## Hf2ZrS6 in C2/m, sheet, 2 layers
HSE06@PBE results
calculated direct gap Eg,dir: 2.188 eV

## magnesium zinc oxide (MgZnO2) in #156, (11-20) slab, d_slab = 4.9 Å
HSE06@PBE results
calculated energy band gap: 3.99 eV
measured: Mg0.5Zn0.5O (alloy): band gap 4.5 eV (film)

## Hf2Se3S, sheet
optB88-vdW results
remark: doubtful: it includes the strain energy of another functional's geometry
ΔHf: -1.45 eV/atom

## scandium platinum silicide (Sc2Pt3Si2) in #55, (010) slab, d_slab = 8.7 Å
DFT (PBE) results
remark: doubtful: it includes the strain energy of another functional's geometry
specific surface energy: 1.89 J m⁻²

## beta-NaBH4 in #137, neutral H vacancy defect (Vac_H), relative to the pure elements, supercell of 24 atoms
DFT-LDA results
remark: doubtful: it includes the strain energy of another functional's geometry
ΔEf: 2.31 eV

## ZnGeN2 in #160, (11-20) slab, d_slab = 8.0 Å
PET-OMat-S+D3(BJ) (machine-learned potential) results
specific surface energy: 1.53 J m⁻²

## niobium tungsten vanadium oxide (Nb2WVO8) in #35, (010) slab, d_slab = 6.8 Å
DFT (r2SCAN) results
remark: not the ground state
D(E) averaged from about 0.2 eV below to about 0.2 eV above EF: 0.311 states/eV per atom
spin polarization near the Fermi level: -67.66 %
largest local spin magnetic moment μ_spin: 1.496 μB

## Hg2SeTe in P3m1
hybrid DFT (HSE06) results
calculated max. energy gap near EF: 0.204 eV
calculated gap between the highest occupied and lowest unoccupied levels: 0.204 eV